## non-crystalline SiC hydrogenated to 42 at.% H (cell formula Si40C44H60), reaction Si-C + CH3OH → Si-OCH3 + H-C of one molecule with one Si-C bond, a single bond of length 1.88 Å selected for low TS energy, target Si bound to 4 C, departing C bound to 4 Si at 85°, 119° and 137° from the bond
PBE0-D3(BJ) on r2SCAN+rVV10 geometries results
remark: the glass is a bond-switching model; the attacked bond doesn't fully break
calculated Γ-point band gap of the cell at the transition state: 4.48 eV
calculated HOMO–LUMO gap of the product cell at Γ: 4.47 eV

## vitreous Nb2O5, reaction Nb-O + NH3 → Nb-NH2 + H-O of one molecule with one Nb-O bond, for one representative 2.05 Å Nb–O bond, attacked Nb coordinated by 7 O, leaving O by 2 Nb, Nb–O–Nb angle 110°
PBE0-D3(BJ) on r2SCAN+rVV10 geometries results
remark: a learned potential made the glass; the attacked bond doesn't fully break
calculated Γ-point band gap of the cell at the transition state: 4.77 eV
calculated HOMO–LUMO gap of the product cell at Γ: 4.65 eV

## vitreous Ga2O3, reaction Ga-O + H2 → Ga-H + H-O of one molecule with one Ga-O bond, one site chosen for a low-lying TS, d(Ga–O) = 1.79 Å, ∠Ga–O–Ga = 103°, 4 O on the attacked Ga, 2 Ga on the leaving O
PBE0-D3(BJ) on r2SCAN+rVV10 geometries results
remark: a learned potential made the glass
calculated band gap Eg at Γ of the pristine host (no molecule present): 4.58 eV
calculated reactant-state energy gap of the cell at the Gamma point (molecule alongside): 4.52 eV

## vitreous ZnSnO3, reaction Sn-O + NH3 → Sn-NH2 + H-O of one molecule with one Sn-O bond, at a representative 2.06 Å Sn–O bond, with the attacked Sn coordinated by 6 O, and the leaving O by 2 Zn and 2 Sn at 91°, 98° and 104° to that bond
PBE0-D3(BJ) on r2SCAN+rVV10 geometries results
remark: a learned potential made the glass; the attacked bond doesn't fully break
calculated Γ-point band gap of the cell at the transition state: 3.19 eV
calculated HOMO–LUMO gap of the product cell at Γ: 3.21 eV

## vitreous InGaZnO4, reaction Zn-O + H2S → Zn-SH + H-O of one molecule with one Zn-O bond, at one 1.97 Å bond picked for a low transition state and for a low product, with the attacked Zn bonded to 4 O, and the leaving O to 2 Zn and 2 In at angles of 84°, 113° and 166° to the bond
PBE0-D3(BJ) on r2SCAN+rVV10 geometries results
remark: a learned potential made the glass
calculated band gap Eg at Γ of the pristine host (no molecule present): 3.34 eV
calculated reactant-state energy gap of the cell at the Gamma point (molecule alongside): 3.15 eV

## amorphous MgSiO3, reaction Si-O + HBr → Si-Br + H-O of one molecule with one Si-O bond, at one 1.62 Å bond picked as typical, with the attacked Si bonded to 4 O, and the leaving O to 1 Si and 2 Mg at angles of 100° and 141° to the bond
PBE0-D3(BJ) on r2SCAN+rVV10 geometries results
remark: a learned potential made the glass; the molecule falls apart with no barrier; the attacked bond doesn't fully break
calculated HOMO–LUMO gap of the product cell at Γ: 5.86 eV

## vitreous Zn2SiO4, reaction Si-O + HCl → Si-Cl + H-O of one molecule with one Si-O bond, for one 1.61 Å Si–O bond chosen for a low-energy transition state, attacked Si bonded to 4 O, leaving O bonded to 1 Si and 2 Zn at 100° and 163° to that bond
PBE0-D3(BJ) on r2SCAN+rVV10 geometries results
remark: a learned potential made the glass; the molecule splits at another bond first
calculated HOMO–LUMO gap of the product cell at Γ: 4.76 eV

## amorphous Si4O5N2, reaction Si-O + H2 → Si-H + H-O of one molecule with one Si-O bond, at one 1.63 Å bond picked as typical, with the attacked Si bonded to 2 O and 2 N, and the leaving O to 2 Si at an angle of 152° to the bond
PBE0-D3(BJ) on r2SCAN+rVV10 geometries results
remark: a learned potential made the glass
calculated band gap Eg at Γ of the pristine host (no molecule present): 5.80 eV
calculated reactant-state energy gap of the cell at the Gamma point (molecule alongside): 5.84 eV
calculated HOMO–LUMO gap of the product cell at Γ: 5.74 eV

## vitreous Al2SiO5, reaction Si-O + HCl → Si-Cl + H-O of one molecule with one Si-O bond, Si–O scission at a site chosen as representative, 1.59 Å bond, target Si bound to 4 O, leaving-group O shared by 1 Si and 1 Al with a bridging angle of 143°
PBE0-D3(BJ) on r2SCAN+rVV10 geometries results
remark: a learned potential made the glass; the molecule splits at another bond first
calculated HOMO–LUMO gap of the product cell at Γ: 6.20 eV

## borosilicate glass (Si30B8O72 model, Si:B = 15:4), reaction B-O + H2 → B-H + H-O of one molecule with one B-O bond, B–O scission at a site chosen as representative, 1.36 Å bond, target B bound to 3 O, leaving-group O shared by 1 B and 1 Si with a bridging angle of 125°
PBE0-D3(BJ) on r2SCAN+rVV10 geometries results
remark: the glass is a bond-switching model; the attacked bond doesn't fully break
calculated Γ-point band gap of the cell at the transition state: 7.85 eV
calculated HOMO–LUMO gap of the product cell at Γ: 7.35 eV

## vitreous GeO2, reaction Ge-O + HCl → Ge-Cl + H-O of one molecule with one Ge-O bond, for one representative 1.74 Å Ge–O bond, attacked Ge coordinated by 4 O, leaving O by 2 Ge, Ge–O–Ge angle 126°
PBE0-D3(BJ) on r2SCAN+rVV10 geometries results
remark: a learned potential made the glass; the attacked bond doesn't fully break
calculated HOMO–LUMO gap of the product cell at Γ: 4.99 eV

## vitreous As2Se3, reaction As-Se + HF → As-F + H-Se of one molecule with one As-Se bond, one site chosen for a low-lying TS, d(As–Se) = 2.49 Å, ∠As–Se–As = 90°, 3 Se on the attacked As, 2 As on the leaving Se
PBE0-D3(BJ) on r2SCAN+rVV10 geometries results
remark: a learned potential made the glass
calculated band gap Eg at Γ of the pristine host (no molecule present): 2.72 eV
calculated reactant-state energy gap of the cell at the Gamma point (molecule alongside): 2.69 eV
calculated Γ-point band gap of the cell at the transition state: 2.62 eV
calculated HOMO–LUMO gap of the product cell at Γ: 2.69 eV

## vitreous GeSe, reaction Ge-Se + CH3OH → Ge-OCH3 + H-Se of one molecule with one Ge-Se bond, at a typical bond of length 2.42 Å, where the Ge under attack has 3 Se and 1 Ge neighbors and the departing Se has 2 Ge, at 93° to the bond
PBE0-D3(BJ) on r2SCAN+rVV10 geometries results
remark: a learned potential made the glass; leaves out any barrier to the bond's final parting; a higher saddle may lie on the way
calculated Γ-point band gap of the cell at the transition state: 1.97 eV

## hydrogenated amorphous silicon, with 10% H (modelled as H12Si108), reaction Si-Si + HBr → Si-Br + H-Si of one molecule with one Si-Si bond, at one 2.43 Å bond picked for a low transition state, with the attacked Si bonded to 4 Si, and the leaving Si to 4 Si at angles of 94°, 104° and 126° to the bond
PBE0-D3(BJ) on r2SCAN+rVV10 geometries results
remark: a learned potential made the glass
calculated band gap Eg at Γ of the pristine host (no molecule present): 2.33 eV
calculated reactant-state energy gap of the cell at the Gamma point (molecule alongside): 2.35 eV
calculated Γ-point band gap of the cell at the transition state: 2.36 eV
calculated HOMO–LUMO gap of the product cell at Γ: 2.35 eV

## borophosphosilicate glass with three B and two P to 14 Si (modelled as Si28B6P4O75), reaction B-O + H2S → B-SH + H-O of one molecule with one B-O bond, at one 1.38 Å bond picked as typical, with the attacked B bonded to 3 O, and the leaving O to 1 B and 1 P at an angle of 142° to the bond
r2SCAN+rVV10 results
remark: the glass is a bond-switching model
calculated band gap Eg at Γ of the pristine host (no molecule present): 5.78 eV
calculated reactant-state energy gap of the cell at the Gamma point (molecule alongside): 4.68 eV
calculated Γ-point band gap of the cell at the transition state: 5.61 eV
calculated HOMO–LUMO gap of the product cell at Γ: 5.15 eV

## vitreous SrTiO3, reaction Ti-O + H2 → Ti-H + H-O of one molecule with one Ti-O bond, at a representative 1.99 Å Ti–O bond, attacked Ti coordinated by 5 O, leaving O by 2 Ti and 2 Sr at 86°, 97° and 101° to the bond
r2SCAN+rVV10 results
remark: a learned potential made the glass; reducing the cations instead may be far more favourable
calculated Γ-point band gap of the cell at the transition state: 3.22 eV
calculated HOMO–LUMO gap of the product cell at Γ: 2.99 eV